Calculated properties

| compound | symmetry | system | method | remark | result |
|---|---|---|---|---|---|
| α-cristobalite SiO2(101) with 4.9 single silanols per nm² | - | reaction O-SiHCl2* + H2O2 → O-SiCl2(OH)* + H2O (oxidant's insertion; following O-H* + SiHCl3 → O-SiHCl2* + HCl; the grafted Si is bonded to one O of the surface), 1.63 nm² cell | r²SCAN+rVV10 | not checked against measurements | adsorption energy before reaction (negative if bound) -0.72 eV; reaction energy (from the separated reactants to the separated products) -4.96 eV; reaction energy (from the separated reactants to the adsorbed products, before desorption) -5.11 eV; desorption energy of the gaseous product 0.15 eV |
| the reaction Mo(CH3C(CH2)(CH3)N)((CH3)3CN)(N(CH3)2)2* → Mo((CH3)3CN)(N(CH3)2)2* + CH3C(CH2)(CH3)N* on Mo/N-terminated β-Mo2N(001) | - | - | harmonic transition-state theory on RPBE//rev-vdW-DF2 | - | log10 of the forward rate constant in s⁻¹ (200 °C) 1.2; log10 of the forward rate constant in s⁻¹ (300 °C) 3.2; log10 of the forward rate constant in s⁻¹ (400 °C) 4.7; log10 of the backward rate constant in s⁻¹ (300 °C, per site at unit coverages) 0.0 |
| ZrO₂ + 6.25 at.% Lu (cation basis), orthorhombic Pbca, antipolar, with 1.56% of O sites empty to balance the dopant charge | - | in-plane lattice fixed to the polar phase's (111) plane at +2% biaxial strain, most stable orientation of this phase, one Zr₃₀Lu₂O₆₃ special quasirandom structure | r2SCAN | not checked against measurements | energy relative to the polar Pca21 film 1.0 meV per formula unit |
| a 6-atom Al cluster on bare CoSi2(111), ending in a Si-Co-Si trilayer | - | lowest form found, unreacted with the surface | RPBE | the same calculation in r2SCAN+rVV10 missed its lab check; a larger cell may hold a lower, longer shape | binding energy per atom against isolated adatoms (positive if bound) -0.43 eV; energy to detach one atom as an isolated adatom -0.28 eV; energy per atom relative to the bulk metal -0.23 eV; binding energy per atom against free atoms (positive if bound) 3.38 eV; energy to split into adsorbed clusters of 4 and 2 atoms -0.24 eV; energy to split into adsorbed clusters of 3 and 3 atoms -0.04 eV |
| amorphous In-Zn-O with In:Zn = 1:2 | - | O atom (bonded to 1 In and 3 Zn; 3.24 Å from the defect) at interstitial H (charge -1; as a hydroxyl; nearest metals In at 2.5 Å, In at 2.6 Å, In at 2.8 Å, In at 2.9 Å and In at 3.3 Å) | HSE06 on r²SCAN geometries | such values missed their lab check; a learned potential made the glass; metals trap two of the electrons, and in HSE06 such forms are almost never as stable as charge +1; includes a lasting rearrangement of the glass | quadrupole coupling C_Q of ¹⁷O -3.14 MHz |
| amorphous multicomponent oxide with In, Ga and Zn cations in a mole ratio of 4:2:3 | - | Zn atom (bonded to 4 O; 3.42 Å from the defect) at an O vacancy with one H 2.2 Å away (charge -1; as H on metal; the missing O was bonded to 2 In and 2 Ga; the metals nearest to the vacant site are In at 1.5 Å, Zn at 1.7 Å, In at 2.3 Å, Ga at 2.8 Å and Ga at 3.7 Å) | r2SCAN | such values missed their lab check; a learned potential made the glass; metals trap two of the electrons, and in HSE06 such forms are almost never as stable as charge +1 | quadrupole coupling C_Q of ⁶⁷Zn -25.2 MHz; field-gradient asymmetry η 0.28 |
| Zn₂SnO₄ (P₄₁₂₂), with 6.25% of Zn replaced by Ta (1.5 × 10^21 cm^-3) | - | dopants: neutral and periodic, site neighbors: 6 O, lattice: undoped r2SCAN, site symmetry: 1, SOC: off | LAK on r²SCAN geometries | not checked against measurements; its carriers are neither clearly free nor bound | shift on doping of the lowest level into which the valence band edge splits (majority spin) -0.356 eV; spectral weight of the lowest level into which the valence band edge splits (majority spin) 9 %; shift on doping of the second-lowest level into which the valence band edge splits (majority spin) -0.105 eV; spectral weight of the second-lowest level into which the valence band edge splits (majority spin) 16 %; shift on doping of the third-lowest level into which the valence band edge splits (majority spin) -0.054 eV; spectral weight of the third-lowest level into which the valence band edge splits (majority spin) 11 % |
| reaction CH₃C(O)OOH + SiH₂(OH)(GeH₃) → CH₃COOH + SiH(OH)₂(GeH₃) in aqueous solution | - | in pure water, 1 M undissociated molecules, continuum solvation only | r²SCAN-D4/SMD//B3LYP-D4 | checked against only a few measurements | Gibbs energy of reaction at 25 °C -428.1 kJ/mol |
| wurtzite AlN | P6₃mc, hexagonal | Co interstitial defect, charge state +1, 2 unpaired electrons, free-carrier scattering neglected, defect concentration 1 × 10²⁰ cm⁻³, T = 300 K, RTA | HSE06 (partly with r²SCAN force constants) + T-matrix and Boltzmann transport | the same calculation in r2SCAN missed its lab check on dopants that give free carriers; the defect's scattering is probably a little low; leaves out scattering by the defect's spin or reorientation | phonon frequency (below which 50% of the heat is carried) 3.3 THz; phonon mean free path (below which 50% of the heat is carried) 430 nm |
| one O2 molecule on free-standing monolayer 1H-MoS2 with a vacancy of one Mo and three of its S neighbours (cut from the upper face) | - | dissociatively chemisorbed | HSE06-D3(BJ) on r²SCAN+rVV10 geometries | the defect has reconstructed, with an atom moved to another site; one such state, which may not be the lowest | size of the largest atomic moment that opposes the main one (in its PAW sphere) 0.60 μB; size of the largest atomic moment (in its PAW sphere) 0.68 μB; calculated gap between the filled and empty levels at Γ (in a periodic sheet of 77 atoms) 0.99 eV |
| single Mg atom adsorbed at the B step edge (triangular microfacet) of Pt(111) | - | - | transition-state theory on r²SCAN+rVV10 with PBEsol's prefactor | this method missed its lab check on barriers; the slab's magnetism may be an artefact | rate per path of descending the step by a hop (25 °C) 7400 s⁻¹; rate per path of descending the step by a hop (100 °C) 400000 s⁻¹; rate per path of descending the step by a hop (250 °C) 3.8e+07 s⁻¹; rate per path of descending the step by a hop (400 °C) 4.8e+08 s⁻¹ |
| Nb adatom on a free-standing 1T-HfS₂ monolayer with a nearest-neighbour S divacancy across the layer, one vacancy in the top and one in the bottom face | - | - | HSE06+rVV10 on r²SCAN+rVV10 geometries | the same calculation in r2SCAN+rVV10 missed its lab check | binding energy (at its deepest site, against the free atom, positive if bound) 5.51 eV; energy relative to the free atom (at the transition state for passing through) -3.18 eV; energy relative to an adatom on the pristine sheet (at its deepest site) -1.01 eV; energy relative to an adatom on the pristine sheet (at the transition state for passing through) 1.32 eV |
| Si2CN4 | Aea2 | Au on Si's site, with chemical potentials relative to the elements of 0 eV for Au and -2.98 eV for Si | r²SCAN with HSE06 band edges | the host itself is unstable; the chemical potentials are unsure; not converged with the cell's size; not checked against measurements | formation energy with Fermi level at valence band top (charge +2) 4.76 eV; formation energy with Fermi level at valence band top (charge 0) 6.43 eV; formation energy with Fermi level at valence band top (charge -1) 8.17 eV; formation energy with Fermi level at valence band top (charge -2) 10.91 eV; formation energy with Fermi level in mid gap 5.14 eV |
| Cu | Fm3̄m, cubic | ordered substitutional alloy with Ru occupying 1/16 of the Cu sites, Cu₁₅Ru, no net charge, symmetry Im-3m, stretched along [110], other stresses zero | PBEsol | - | true tensile stress (at 8.1% tensile strain) 5.43 GPa; true tensile stress (at 8.8% tensile strain) 5.22 GPa; true tensile stress (at 10% tensile strain) 4.39 GPa |
| wurtzite ZnO | P6₃mc, hexagonal | Pd substituting for Zn, charge state +1, 3 unpaired electrons, free-carrier scattering neglected, defect concentration 1 × 10²⁰ cm⁻³, directionally averaged | r²SCAN + T-matrix and Boltzmann transport | this method missed its lab check on dopants that give free carriers; the defect's scattering is probably a little low; leaves out scattering by the defect's spin or reorientation | lattice thermal conductivity at 200 K 47.4 W/(m K); lattice thermal conductivity at 400 K 24.2 W/(m K); lattice thermal conductivity at 600 K 15.9 W/(m K) |
| interstitially incorporated Ir in amorphous CaMgSi₂O₆ | - | for q = +3, averaged over cells with only the lowest-energy site of each counted | r2SCAN | this method missed its lab check; a learned potential made the glass | distance from Ir to its nearest atom 2.04 Å |
| reaction Mo((CH₃)₃CN)2(N(CH₃)₂)2* → Mo(CH₃C(CH₂)(CH₃)N)((CH₃)₃CN)(N(CH₃)₂)2* + H* on Mo(321) precovered with 5.4 Si per nm² | - | in-plane cell area 1.67 nm² | rev-vdW-DF2 | this method missed its lab check on clean surfaces' barriers | activation barrier from the adsorbed reactant 0.69 eV; energy of the transition state relative to the gas-phase reactant -2.21 eV |
| HfZrO4 | Pc | La on Zr's site next to Sr on Hf's site, polar orthorhombic phase, Hf and Zr in alternate (001) planes, charge 0, spin 1/2, about C1 symmetry, nucleus: Zr with 7 O at 2.11 to 2.19 Å, 2.14 Å from the atom with the most spin | DD-PBE0 on HSE06 geometries | the defect's images may have set the spin's place; the isotropic part lacks core polarization | axial ⁹¹Zr hyperfine coupling b (A∥ = a + 2b) 0.28 MHz |
| 4H-SiC | - | Cl substituting for C adjacent to a C-on-Si antisite defect, 4H polytype, charge 0, spin 1/2, on the hexagonal site of C and the quasi-cubic site of Si, about Cs symmetry, nucleus: C with 3 C at 1.60 to 1.61 Å, part of the defect, 4.25 Å from the atom with the most spin | r²SCAN on HSE06 geometries | in a test radical the isotropic part was over 25% off the all-electron value | isotropic ¹³C hyperfine coupling a 3.33 MHz; axial ¹³C hyperfine coupling b (A∥ = a + 2b) 0.17 MHz |
| Langmuir–Hinshelwood step SiH₄* + F* → SiH₃* + HF* on F-precovered (15.7 F per nm²), Si-terminated TaSi₂(101̄2) | - | in-plane cell area 1.53 nm² | r²SCAN+rVV10//rev-vdW-DF2 | not checked against measurements; the surface itself rearranges; the layer rearranges into a lower form than its reference; an adsorbed state may be short-lived; it may split as it lands; the layer rearranges into a higher form than its reference, and a lower one may exist; the layer has a lower arrangement that the search missed; the search may have missed a lower arrangement of the layer; may include a further rebuilding of the surface | reaction energy (each species adsorbed separately) 1.85 eV |
| fluorinated monoclinic ZrO₂(1̄11) surface with 18.0 F atoms per nm² | - | recoil ejection of F from the surface, PKA: outermost F with 1 F–Zr bond to the surface, direction: outward normal, cell: 1.33 nm², temperature: 0 K | RPBE on r²SCAN geometries | not checked against measurements | frozen-atom removal energy (to take neutral F far away with every atom frozen) 6.31 eV |
| [WO(C₂H₃O₂)(OH)₂(H₂O)₂] in water | - | octahedral, doublet, ligand bound by 1 carboxyl O; ligand, in any protonation state: acetate | B3LYP-D4/C-PCM with 12 explicit outer waters | - | mean bond length from W to the ligand's carboxyl O 2.101 Å; mean bond length from W to oxo 1.725 Å; mean bond length from W to hydroxide 1.968 Å; mean bond length from W to water 2.207 Å; number of hydrogen bonds donated to the outer waters 4; number of hydrogen bonds accepted from the outer waters 5 |
| HCHO* → HCO* + H* step on the (101) face of Al/Cu-terminated θ-CuAl₂ | - | - | r²SCAN+rVV10//rev-vdW-DF2 | the same calculation in rev-vdW-DF2 missed its lab check | activation barrier from the adsorbed reactant 1.16 eV; energy of the transition state relative to the gas-phase reactant -0.65 eV |
| fourth transition state in the aqueous cleavage of the Ge-Ge bond of Ge(OH)F2-GeH3 (a cluster model of germanium) by HF2⁻ | - | 3 further explicit waters, etchant at 1 mol/L, associative path; at this point: 2 H transfers | B3LYP-D4/C-PCM | - | Ge-Ge distance (bond to the leaving group) 4.757 Å; magnitude of the imaginary frequency 229 cm-1 |
| monoclinic HfO2 | P21/c | Zr on Hf's site next to interstitial O, charge +1, spin 1/2, about C1 symmetry, nucleus: O with 1 O at 1.37 Å, 2 Hf at 2.17 to 2.34 Å and 1 Zr at 2.29 Å, 1.37 Å from the atom with the most spin | DD-PBE0 on HSE06 geometries | this charge is never the stable one | isotropic ¹⁷O hyperfine coupling a -16.9 MHz; axial ¹⁷O hyperfine coupling b (A∥ = a + 2b) -29.5 MHz; quadrupole coupling eQVzz/h of ¹⁷O -15.6 MHz; net spin on the atom (in its Voronoi cell) 0.144 electrons |
| monoclinic (P21/c) HfO2 with Ca on 3.12% of the cation sites and Ta on 6.25% of the cation sites | - | stress-free, one quasi-random Hf29Ta2CaO64 cell | LDA | - | mean static permittivity (at fixed strain) 17.9; lowest principal static permittivity (at fixed strain) 14.5; middle principal static permittivity (at fixed strain) 18.6; highest principal static permittivity (at fixed strain) 20.6 |
| amorphous In-Ga-O with In:Ga = 1:5 | - | O atom (bonded to 1 In and 2 Ga; 2.41 Å from the defect) at an O vacancy with two H 4.2 and 7.2 Å away (charge +2; as one H on metal and a hydroxyl; the missing O was bonded to 3 Ga; the metals nearest to the vacant site are Ga at 1.9 Å, Ga at 2.2 Å, Ga at 2.3 Å, Ga at 3.0 Å and Ga at 3.0 Å) | r2SCAN | not checked against measurements; a learned potential made the glass; without the cell's charged background, about 0.2 eV higher per unit of positive charge; with the core hole its sign may differ | initial-state O 1s binding-energy shift (relative to its element's mean in the defect-free film) -0.07 eV; initial-state O 1s binding-energy shift (relative to the same atom without the defect) -0.75 eV |
| oxidative attack of H₂O₂ on the Ga–Sb bond of the GaCl₂(H₂O)–SbH₂ cluster model of GaSb in water | - | 3 further explicit waters, etchant at 1 mol/L, a second alternative to the lowest path found, multistep oxidation | r²SCAN-D4/SMD//B3LYP-D4 | this method missed its lab check; the vibrations don't confirm a saddle; the metal has fewer neighbors than in many solids, so may react far more easily than its film; the metal may hold too few waters; ωB97M-V's barriers on metals are below measured ones | Gibbs energy barrier at 25 °C (largest rise from the reactants or any minimum reached first) 51.1 kJ/mol |
| anatase TiO₂ | I4₁/amd, tetragonal | Mn substituting for Ti, charge 0, spin 3/2, about D2d symmetry, nucleus: Ti with 6 O at 1.91 to 1.99 Å, 3.02 Å from the atom with the most spin, mean of 4 alike | PBEsol on HSE06 geometries | not checked against measurements | quadrupole coupling eQVzz/h of ⁴⁷Ti 7.84 MHz |
| rutile TiO2 with 1 Sr for Ti and 1 O vacancy in 12 formula units | - | lowest arrangement found, stress-free, space group P1, the ideal rutile cell's axes a ≤ b, single domain at 0 K and fixed strain | LDA | the same calculation in r2SCAN+rVV10 missed its lab check; the rutile cell is probably only metastable; the rutile cell is partly reconstructed; the rutile cell can't hold a distortion that may lower it; the cell is polar, so this may be a frozen ferroelectric's response; undoped rutile TiO2 comes out much too soft | mean static permittivity 62.1; static permittivity along a 54.1; static permittivity along b 63.4; static permittivity along c 68.9 |
| the aqueous equilibrium [In(C3H4N2)2(H2O)4]³⁺ ⇌ [In(C3H4N2)2(OH)(H2O)3]²⁺ + H⁺ | - | ligand, in any protonation state: imidazole | r²SCAN-D4/SMD//B3LYP-D4 with no outer waters and a literature proton hydration energy | the same calculation in ωB97M-V/SMD missed its lab check; the method's mean absolute error on like measurements is 4.0 log units | pKa at 25 °C -0.2 |
| ZrB₂ | P6/mmm, hexagonal | Rh diffusion via vacancies, Zr-site species + V_Zr pair, chemical-potential range cut off by elemental precipitation or spontaneous vacancies, stability against other compounds not imposed | optB86b-vdW on r²SCAN geometries | the same calculation in r2SCAN missed its lab check; may not be converged with the cell's size; diffusion in real samples may be far faster | activation energy of diffusion with equilibrium vacancies (Zr-rich) 9.59 eV; activation energy of diffusion with equilibrium vacancies (B-rich) 6.43 eV |